Simulation summary

PBEsol ΔSCF on r²SCAN+rVV10 geometries gives a Si atom (in C6H17N2Si; bonded to 2 C and 2 N, and to N of the surface) of reacted SiMe2(NMe2)2 (split into C6H17N2Si (on N and Si) and H (on N)) on clean β-Si₃N₄(0001) surface (0.67 nm⁻² coverage) (remark: not checked against measurements; the surface is metastable, as it has a lower form; other products may be lower) a silicon 2p3/2 binding energy minus that of silicon bonded to 2 nitrogen and 2 carbon atoms in gaseous SiMe2(NMe2)2 of 1.61 eV. r²SCAN ΔSCF on r²SCAN+rVV10 geometries gives a Si atom (bonded to 4 H) of intact adsorbed SiH4 on fluorinated monoclinic HfO2(001), with 7.6 bridging F per nm² (coverage 0.95 per nm²) (remark: not checked against measurements; one of several forms of this termination; the surface is metastable, as it has a lower form) a Si 2p3/2 XPS peak shift in binding energy, referenced to Si with 4 bonded H neighbours in SiH₄ vapour of -0.27 eV, a ΔBE_initial(Si 2p3/2) vs. Si bonded to 4 H in SiH₄(g) of 1.05 eV and a final-state effect on the Si 2p3/2 core-electron binding energy shift from Si bonded to 4 H in gaseous SiH₄ of -1.32 eV. r²SCAN ΔSCF on r²SCAN+rVV10 geometries predicts that a Si atom (bonded to H and 3 C) of intact adsorbed SiHMe3 on bare monoclinic ZrO2(-111) (coverage 0.75 per nm²) (remark: not checked against measurements; at best metastable, as a reacted form is lower) has a core-level Si 2p3/2 binding-energy shift (relative to Si bonded to H and 3 C in gaseous SiHMe3) of -0.07 eV, an initial-state part of the Si 2p3/2 shift (relative to Si bonded to H and 3 C in gaseous SiHMe3) of 1.21 eV and a final-state (screening) part of the Si 2p3/2 shift (relative to Si bonded to H and 3 C in gaseous SiHMe3) of -1.28 eV. RPBE ΔSCF on r²SCAN+rVV10 geometries gives a Si atom (bonded to 2 H and 2 N, and to 4 Mo of the surface) of intact adsorbed SiH2(NEt2)2 on adsorbate-free Mo (110) facet (0.65 nm⁻² coverage) (remark: not checked against measurements; at best metastable, as a reacted form is lower) a core-level Si 2p3/2 binding-energy shift (relative to Si bonded to 2 H and 2 N in gaseous SiH2(NEt2)2, after adding the adsorbate-free surface's work function) of -0.89 eV. PBEsol ΔSCF on r²SCAN+rVV10 geometries predicts that a Si atom (in H2ISi; bonded to 2 H and I, and to O of the surface) of reacted SiH2I2 (split into H2ISi (on O and Ti) and I (on Ti)) on bare anatase TiO2(101) (coverage 0.86 per nm²) (remark: not checked against measurements; other products may be lower) has a Si 2p3/2 binding energy shift with respect to Si bound to 2 H and 2 I atoms in gaseous SiH₂I₂ of -1.06 eV. PBEsol ΔSCF on r²SCAN+rVV10 geometries gives a Si atom (bonded to C and 3 Cl) of intact adsorbed SiMeCl3 on adsorbate-free Ru (0001) facet (0.99 nm⁻² coverage) (remark: not checked against measurements; at best metastable, as a reacted form is lower) a core-level Si 2p3/2 binding-energy shift (relative to Si bonded to C and 3 Cl in gaseous SiMeCl3, after adding the adsorbate-free surface's work function) of -1.24 eV. PBEsol ΔSCF on r²SCAN+rVV10 geometries gives a Si atom (in a molecule with no bond to the surface; bonded to 4 O) of intact adsorbed Si(OEt)4 on α-cristobalite SiO2(101) with 2.4 OSiMe3 and 2.4 OH per nm² (coverage 0.61 per nm²) (remark: not checked against measurements; one of several forms of this termination) a core-level Si 2p3/2 binding-energy shift (relative to Si bonded to 4 O in gaseous Si(OEt)4) of -0.25 eV. PBEsol ΔSCF on r²SCAN+rVV10 geometries predicts that a Si atom (in a molecule with no bond to the surface; bonded to N and 3 C; one of 2 alike) of intact adsorbed SiMe3(NHSiMe3) on (OH + H)/Si(100)-(2×1) (one pair per dimer, all OH on one side of the row) (0.85 nm⁻² coverage) (remark: not checked against measurements; the surface is metastable, as it has a lower form) has a Si 2p3/2 core-electron binding-energy shift relative to Si with N and 3 C neighbours in gas-phase SiMe3(NHSiMe3) of -0.85 eV. HSE06 ΔSCF on r²SCAN+rVV10 geometries predicts that a Si atom (in C3H9Si; bonded to 3 C, and to O of the surface) of reacted SiHMe3 (split into C3H9Si (on O) and OH (with O from the slab, with no bond to the surface)) on pristine Cu₂O(111) (0.81 nm⁻² coverage) (remark: not checked against measurements; another termination may be more stable; the surface is metastable, as it has a lower form; includes a rearrangement of the slab; other products may be lower) has a core-level Si 2p3/2 binding-energy shift (relative to Si bonded to H and 3 C in gaseous SiHMe3) of 0.57 eV.